{"formula": "ordered Ge0.1Si0.9", "sg": "No. 82", "xc": "LDA", "remark": "doubtful: it includes the strain energy of another functional's geometry", "ΔHf [eV atom⁻¹]": 0.01}
{"formula": "YAt3", "sg": "No. 63", "xc": "rVV10", "ΔHf [eV atom⁻¹]": -1.33}